Computed values

B1 lead sulfide, +0.8% uniaxial strain along [001] by PW91 → hole eff. mass (directional harmonic avg.) 0.140 mₑ; vs lab value: unstrained PbS (Fm-3m): hole mass 0.1 m_e
W3MoS2Se6 [P3m1], +1.6% biaxial strain in the (0001) plane, other dimensions held by PBE+D3(BJ) (remark: doubtful: the gap is so narrow that the bands may be inverted) → hole eff. mass (directional harmonic avg.) 1.009 mₑ
rhombohedral scandium aluminate [R3c] by r²SCAN → hole eff. mass (directional harmonic avg.) 1.112 mₑ
rhombohedral Na₂BiSbO₆ [R3], +2% biaxial strain in the (0001) plane, other dimensions held by GGA-PBE (remark: doubtful) → hole eff. mass (directional harmonic avg.) 5.715 mₑ, strain energy Es 7.754 meV/atom
tetragonal Sc₂ReO₅ [P4/n] by GGA-PBE → hole eff. mass (directional harmonic avg.) 1.731 mₑ
monoclinic YSc₃Al₂N₆ [C2], +2% biaxial strain in the (001) plane by GGA-PBEsol → hole eff. mass (directional harmonic avg.) 0.399 mₑ
trigonal Mg₂SSe [P3m1] by GGA-PBEsol → hole eff. mass (directional harmonic avg.) 0.763 mₑ
Sr2ZrSnO6 [P4/mmm] by GGA-PBEsol (remark: doubtful) → hole eff. mass (directional harmonic avg.) 1.158 mₑ
orthorhombic Na₂FeO₃ [Cmc2₁] by PW91 → hole eff. mass (directional harmonic avg.) 1.886 mₑ, maximum atom-resolved spin moment 2.653 μB
calcite (calcium carbonate), -0.8% biaxial strain in the (0001) plane by GGA-PBEsol → hole eff. mass (directional harmonic avg.) 2.419 mₑ, strain energy Es 0.780 meV/atom, average in-plane normal stress (+ tensile, − compressive) -1.118 GPa
CaPbZr2O6 [I-42m], on the lattice of SrPbZr2O6 by r²SCAN → hole eff. mass (directional harmonic avg.) 1.434 mₑ
tetragonal Sr₂HfTiO₆ [P4/mmm], +3% uniaxial strain along [100] by mBJ → hole eff. mass (directional harmonic avg.) 1.520 mₑ
rhombohedral SrCaO₂ [R3̄m], +2.4% uniaxial strain along [0001], other dimensions held by r²SCAN → hole eff. mass (directional harmonic avg.) 0.913 mₑ, strain energy Es 5.364 meV/atom, σ (uniaxial, tension positive) 4.611 GPa
Sn2GeSiO8 [C2], +1.5% biaxial strain in the (100) plane by GGA-PBEsol (remark: doubtful) → hole eff. mass (directional harmonic avg.) 4.707 mₑ
monoclinic In₄Ga₄SSe₇ [Pm], +2.4% uniaxial strain along [010] by PBE+D3(BJ) (remark: doubtful: the gap is so narrow that the bands may be inverted) → hole eff. mass (directional harmonic avg.) 0.119 mₑ
monoclinic InGaAlN₃ [Cm] by GGA-PBE (remark: doubtful) → hole eff. mass (directional harmonic avg.) 0.400 mₑ
tetragonal Pb₃HfZrO₇ [I4mm] by GGA-PBEsol → hole eff. mass (directional harmonic avg.) 0.615 mₑ
zinc-blende gallium nitride [F4̄3m], +1.5% uniaxial strain along [001] by DFT-LDA → hole eff. mass (directional harmonic avg.) 0.338 mₑ; vs lab value: unstrained GaN (P63mc): hole mass 0.6 m_e (density-of-states)
monoclinic tungsten trioxide [P2₁/c] by GGA-PBE (remark: doubtful) → hole eff. mass (directional harmonic avg.) 1.617 mₑ
monoclinic InGa₃O₆ [Cm], +4.5% biaxial strain in the (010) plane, other dimensions held by GGA-PBE (remark: doubtful) → hole eff. mass (directional harmonic avg.) 5.715 mₑ, strain energy Es 42.59 meV/atom
HgZnC2O6 [R-3] by GGA-PBE → hole eff. mass (directional harmonic avg.) 1.832 mₑ
tetragonal barium titanate, +0.5% uniaxial strain along [001] by TPSS (remark: doubtful) → hole eff. mass (directional harmonic avg.) 1.263 mₑ
cubic GaB₃P₄ [P4̄3m] by GGA-PBEsol (remark: doubtful: the gap is so narrow that the bands may be inverted) → hole eff. mass (directional harmonic avg.) 0.239 mₑ
monoclinic Cd₃Sc₂SiO₈ [Cm], on the lattice of Cd3Ga2SiO8 by DFT-LDA → hole eff. mass (directional harmonic avg.) 1.319 mₑ